DFT results

Formula, Space group, System, experiment, Theory, Remark, Result
MoCrF6, #148, "neutral molybdenum-site vacancy, supercell of 32 atoms", -, GAM, -, net spin moment of the cell 18 μB; largest spin moment on one atom 3.062 μB
Ti3Cu2O8, #12, "niobium-for-titanium substitution (site 1 of 2), site fraction 1/6", -, WC, not the ground state, net spin moment of the cell 3 μB; largest spin moment on one atom 0.470 μB
GaIn4As4Sb, #8, "(0 1 0) facet, slab thickness = 4.3 Å", -, HISS, -, ionization potential 5.65 eV
ScLuY2O6, #14, "(0 1 0) facet, slab thickness = 8.2 Å", -, hybrid DFT (HSE06), -, surface energy 1.36 J/m2
LaScSe2, -, "(11-20) film, about 12 Å thick (on the ordered crystal's own axes), with Lu for the outermost La", -, DFT (PBEsol), -, work function 3.15 eV
Pt3SeS3Te2, #156, "neutral sulfur self-interstitial, supercell of 36 atoms", -, SG4, -, density of states within about 0.4 eV of the Fermi level 0.330 states/eV per atom
Cs2AcYTe4, Imm2, -, -, hybrid DFT (HSE06), doubtful: it includes the strain energy of another functional's geometry, energy of mixing from CsAcTe2 and CsYTe2 in the P63/mmc structure 14.30 meV/atom
Ni6PdCo3, #11, "(0 1 0) facet, slab thickness = 3.5 Å", -, HISS, doubtful: it includes the strain energy of another functional's geometry, surface energy 1.36 J/m2
ZnRbP, #194, "(11-20) facet, slab thickness = 10.1 Å", -, hybrid DFT (HSE06), -, theoretical smallest direct gap 1.831 eV
PbCuY, #186, "(10-10) facet, slab thickness = 11.8 Å", -, HSE03, doubtful: it includes the strain energy of another functional's geometry, surface energy 1.34 J/m2
Gd2Te3, #62, "(1 0 0) facet, slab thickness = 11.9 Å", -, DFT (PBEsol), -, ionization potential 5.70 eV
NiAs-type AlAs, -, "germanium-for-arsenic substitution, site fraction 1/36", -, DFT (r2SCAN), -, density of states within about 0.4 eV of the Fermi level 0.211 states/eV per atom
La2MgCa, #123, "zirconium-for-calcium substitution, site fraction 1/8", -, DFT (PBEsol), -, substitution energy 0.83 eV
PdMnO4, #12, "neutral antisite palladium on the manganese sublattice, supercell of 36 atoms", -, r2SCAN+rVV10, not the ground state, mean outward shift of the defect site's first shell of neighbours 0.083 Å; largest shift of a host atom 0.087 Å
Zn3CuNb2, #194, "(10-10) facet, slab thickness = 8.7 Å", -, hybrid DFT (HSE06), -, theoretical band gap 0.00 eV
Al2B4N5P, #146, "sheet, 1-layer", -, GW (G₀W₀@r2SCAN), -, theoretical band gap 3.85 eV
clinopyroxene InNaGe2O6, -, -, -, hybrid DFT (HSE06), -, theoretical widest gap near the Fermi level 4.392 eV; theoretical gap between filled and empty levels 4.392 eV
In3AlW4O16, #2, -, -, DFT (r2SCAN), -, mean distance from In to its 6 nearest neighbours 2.163 Å
BaGa5, P6/mmm, "(10-10) surface, 7.9 Å film", -, DFT (r2SCAN), -, work function 4.06 eV
Zn2Cd2MgO5, #119, "neutral lithium interstitial defect, 50-atom supercell, referenced to the pure elements", -, DFT (r2SCAN), -, formation energy -1.27 eV
La3CuAl3Si2, P31m, "neutral Cu interstitial, 27-atom cell, from the pure elements", -, hybrid DFT (HSE06), doubtful: it includes the strain energy of another functional's geometry, formation energy 1.59 eV
WPdP2, #194, "selenium-for-phosphorus substitution, site fraction 1/16", -, DFT (r2SCAN), -, substitution energy 0.59 eV
BiAlPbBaO6, #216, -, -, SG4, -, volume 13.0 Å³/atom
Mg2SiO4, Fd-3m, "As substituting for Si, 1 in 8", "undoped Mg2SiO4 (forsterite, Pnma): band gap 8.7 eV (300 K, normal-incidence specular reflectance)", r2SCAN+rVV10, -, theoretical widest gap near the Fermi level 2.868 eV; theoretical gap between filled and empty levels 0.812 eV
InCu4Sb, #216, "cadmium-for-antimony substitution, site fraction 1/4", -, r2SCAN+SOC, -, theoretical gap between filled and empty levels 0.000 eV
Ca3C3Cl2, #63, "boron-for-carbon substitution (4-fold site), 8.33% B-doped", -, DFT (r2SCAN), -, lattice constant a 3.807 Å; lattice constant b 13.50 Å; lattice constant c 11.59 Å; mean distance from the doped site to its 2 nearest neighbours 1.435 Å; change in volume per atom 0.733 %
SnAg2Se3, #43, "(0 1 0) facet, slab thickness = 12.8 Å", -, MS0, -, ionization potential 5.31 eV
InYSe3, #156, "sheet, 1-layer", -, rVV10, -, cleavage energy 0.45 J/m2
Cd5S4Se, R-3m, "(11-20) surface, 7.7 Å film", -, r2SCAN+D4, -, surface energy 0.79 J/m2
InPd2Zr, #123, "(1 1 0) facet, slab thickness = 7.2 Å", -, LDA (VWN), doubtful: it includes the strain energy of another functional's geometry, surface energy 1.30 J/m2
AlB2, #191, "platinum-for-aluminum substitution, site fraction 1/24", -, DFT (r2SCAN), -, lattice constant a 2.999 Å; lattice constant c 3.275 Å; mean distance from the doped site to its 12 nearest neighbours 2.439 Å; change in volume per atom 0.613 %
Heusler AlPd2Sc, -, "silicon-for-aluminum substitution, site fraction 1/8", -, mBEEF, doubtful: it includes the strain energy of another functional's geometry, substitution energy 0.94 eV